Calculated properties

Crystal, System, Method, Remark, Mean bond length ⟨r⟩ of the stretching bonds [angstrom]
clean Si(111)-2×2 with adatoms, "band of the symmetric Sn-H stretch of SnH3 bonded to Si (one mode per cell) at the reacting site after the step SnH4(g) → SnH3* + H* (at an adatom and the nearest rest atom (bare Si and bare Si)), in-plane cell area of 1.5 nm²", DFT (PBEsol), the product may have lower forms, 1.717
amorphous SiO2 with 4.1 OH per nm², "band of the C-H stretch of CH3 bonded to N (the lower in wavenumber of 2 such; 2 modes per cell) at the reacting site after the step O-H* + SiMe2(NMe2)2 → O-SiMe(NMe2)2* + CH4, 1.5 nm² cell", rev-vdW-DF2, "one small patch, and a learned potential made the glass; the product may have lower forms", 1.111